First-principles data

Crystal; System; Method; Remark; Total energy gain from adding 3 free H atoms, charge state 0 throughout [eV]
complex of one indium vacancy and 3 hydrogen atoms near the a-Al2O3/a-In3GaZn2O8 interface; 2.3 Å from interface 1 on the amorphous In3GaZn2O8 side; HSE; "one site in one model; not checked against measurements"; 13.38